Computed values

Formula; System; Method; Remark; (0/-1) charge transition level above the VBM of monoclinic HfO2 [eV]; (-1/-2) charge transition level above the VBM of monoclinic HfO2 [eV]
O vacancy near the interface of m-HfO2(001) on a-SiO2; site 1.7 Å inside monoclinic HfO2, counted from interface 2, coordinated to 3 Hf; HISS; "one site in one model; a metastable level in HSE06; the same calculation in HSE06 missed its lab check"; 6.36; 6.28